{"compound": "bare Cu(110) substrate", "system": "ordered monolayer of the amine C8H19N (R-NH2 → RNH2*, R = octyl), 3.72 molecules/nm², 1 per cell", "method": "BEEF-vdW on rev-vdW-DF2 geometries", "remark": "not checked against measurements", "work function of the unfunctionalized surface [eV]": 4.66}